First-principles data

Compound & Space group & System & Theory & Remark & Result \\
\hline
tetragonal La₅GaAl₂ & I4/mcm, #140 & Sn_Al, 1/8 substitution & DFT (PBEsol) & doubtful: the cells may differ in a second way, such as a distortion that only some of them made, so their differences needn't come from the stated change & average DOS within approximately ±0.4 eV of the Fermi level 1.021 states/eV per atom \\
orthorhombic Ta₃Ir₅ & Cmmm, #65 & Ni_Ir (site 1 of 3), 1/20 substitution & DFT (PBEsol) & - & average DOS within approximately ±0.4 eV of the Fermi level 0.710 states/eV per atom \\
trigonal Ti₄Mo₄C₃N₅ & P3m1, #156 & B_N (site 3 of 5), 6.67% B doping & r2SCAN meta-GGA & - & average DOS within approximately ±0.4 eV of the Fermi level 0.508 states/eV per atom \\
MgRh2 & P63/mmc & - & DFT (PBEsol) & - & average DOS within approximately ±0.4 eV of the Fermi level 0.808 states/eV per atom; modulus of rigidity (Hill average) 59.18 GPa; Young's modulus (Voigt–Reuss–Hill average) 159.3 GPa; C11 288.6 GPa; C12 130.2 GPa; C13 106.7 GPa \\
orthorhombic FeAl₆ & Cmcm, #63 & Ni_Al (site 3 of 3), 1/24 substitution & HSE06 hybrid DFT & - & average DOS within approximately ±0.4 eV of the Fermi level 0.224 states/eV per atom \\
hexagonal Zr₅CSb₃ & P6₃/mcm, #193 & - & r2SCAN meta-GGA & - & average DOS within approximately ±0.4 eV of the Fermi level 0.521 states/eV per atom \\
ScFe4Ga & F-43m & - & HISS & - & average DOS within approximately ±0.4 eV of the Fermi level 0.273 states/eV per atom; electron spin polarization in an energy window around EF -13.07 %; maximum local spin moment 3.035 μ_B \\
TmH3 & P63/mmc & Ti substituting for Tm, 1 in 6 & HISS & - & average DOS within approximately ±0.4 eV of the Fermi level 0.083 states/eV per atom; electron spin polarization in an energy window around EF 51.12 %; net spin magnetization integrated over the cell 10.53 μ_B; maximum local spin moment 1.966 μ_B \\
TiTaCr4 & F-43m & Zr substituting for Ti, 1 in 4 & r2SCAN meta-GGA & - & average DOS within approximately ±0.4 eV of the Fermi level 0.667 states/eV per atom \\
Cu3SbS4 & P-43m & As substituting for S, 6.25% As & OFR2 & - & average DOS within approximately ±0.4 eV of the Fermi level 0.400 states/eV per atom \\
La2Ir4InGa3 & P-4m2 & - & OFR2 & - & average DOS within approximately ±0.4 eV of the Fermi level 0.482 states/eV per atom \\
Sn6Sb2TeSe3 & P-1 & - & r2SCAN+rVV10+SOC & - & average DOS within approximately ±0.4 eV of the Fermi level 0.446 states/eV per atom \\
tetragonal LaPt₂Zn₂ & I4/mmm, #139 & - & MS-PBEl & - & average DOS within approximately ±0.4 eV of the Fermi level 0.443 states/eV per atom \\
tetragonal NbRuAl₂ & P4/mmm, #123 & Cd_Al, 12.5% Cd doping & DFT (PBEsol) & - & average DOS within approximately ±0.4 eV of the Fermi level 0.601 states/eV per atom \\
rhombohedral TiW & R3, #146 & Sc_Ti (12-fold site), 1/16 substitution & HSE06 hybrid DFT & - & average DOS within approximately ±0.4 eV of the Fermi level 0.607 states/eV per atom \\
Mg2Rh5GaB2 & P4/mbm & Zn substituting for Ga, 1 in 4 & r2SCAN+D3(BJ)-ATM & - & average DOS within approximately ±0.4 eV of the Fermi level 0.280 states/eV per atom \\
monoclinic Pd₆BiAs & C2/m, #12 & - & DFT (PBEsol) & - & average DOS within approximately ±0.4 eV of the Fermi level 0.627 states/eV per atom \\
rhombohedral Ti₂V₂W₃ & R3̄m, #166 & neutral vanadium-on-tungsten antisite (8-fold site), 28-atom supercell & r2SCAN+rVV10 & - & average DOS within approximately ±0.4 eV of the Fermi level 1.302 states/eV per atom \\
tetragonal Hf₃TaRu₂ & P4/mmm, #123 & Na_Hf (13-fold site), 1/12 substitution & r2SCAN+SOC & - & average DOS within approximately ±0.4 eV of the Fermi level 0.585 states/eV per atom \\
Ni3Cu3S8 & R-3m & neutral Ni interstitial, 28-atom cell & DFT (PBEsol) & - & average DOS within approximately ±0.4 eV of the Fermi level 0.663 states/eV per atom \\
hexagonal ScZrSnC & P6̄m2, #187 & - & HSE06 hybrid DFT & - & average DOS within approximately ±0.4 eV of the Fermi level 0.290 states/eV per atom \\
hexagonal Ni₂Ge & P6₃/mmc, #194 & - & HSE06 hybrid DFT & doubtful: the cells may be in different spin or electronic states, so their differences needn't come from the stated change & average DOS within approximately ±0.4 eV of the Fermi level 0.387 states/eV per atom \\
SrZrCu10 & Pmmm & neutral Cu vacancy (site 4 of 5), 24-atom cell & r2SCAN meta-GGA & - & average DOS within approximately ±0.4 eV of the Fermi level 0.531 states/eV per atom \\
cubic YIn₃N₄ & Pm3̄m, #221 & neutral V_Y, 32-atom supercell & LAK & doubtful: the average over energy may be far from the value at the Fermi level itself, and can even change the other way & average DOS within approximately ±0.4 eV of the Fermi level 0.569 states/eV per atom \\
tetragonal Sr₂Cu₄AsSb₃ & P4̄m2, #115 & neutral Sb_Cu (site 2 of 3), 30-atom supercell & DFT (PBEsol) & - & average DOS within approximately ±0.4 eV of the Fermi level 0.269 states/eV per atom \\
Ti3SiO & Cmcm & F substituting for O, 1 in 6 & r2SCAN+D3(BJ) & - & average DOS within approximately ±0.4 eV of the Fermi level 0.478 states/eV per atom \\
tetragonal ordered Mg₀.₅Zn₀.₅Ga₃ & P4/mmm, #123 & neutral Hᵢ, 32-atom supercell & HSEsol & - & average DOS within approximately ±0.4 eV of the Fermi level 0.306 states/eV per atom \\
δ-Cr & - & Ru_Cr (12-fold site), 1/32 substitution & r2SCAN+rVV10 & - & average DOS within approximately ±0.4 eV of the Fermi level 0.800 states/eV per atom \\
orthorhombic Ta₂NbWS₈ & Pmm2, #25 & neutral V_Ta (site 2 of 2), 24-atom supercell & DFT-LDA & - & average DOS within approximately ±0.4 eV of the Fermi level 0.509 states/eV per atom \\
tetragonal HfZrMoZn & P4mm, #99 & - & HISS & - & average DOS within approximately ±0.4 eV of the Fermi level 0.692 states/eV per atom \\
monoclinic MnAl₁₀Au₂ & C2/m, #12 & dopants far apart & TPSS & - & average DOS within approximately ±0.4 eV of the Fermi level 0.449 states/eV per atom; electron spin polarization in an energy window around EF -21.14 %; net spin magnetization integrated over the cell 1.606 μ_B; maximum local spin moment 1.647 μ_B \\
RuPt2CuAl2 & P-4m2 & neutral Al vacancy (site 2 of 2), 24-atom cell & DFT (PBEsol) & - & average DOS within approximately ±0.4 eV of the Fermi level 0.822 states/eV per atom \\